bare Co(0001), intact adsorbed tricarbonyl(1,3-cyclohexadiene)ruthenium, coverage 1.19 per nm² / r²SCAN on r²SCAN+rVV10 geometries / work function with the adsorbate present: 4.00 eV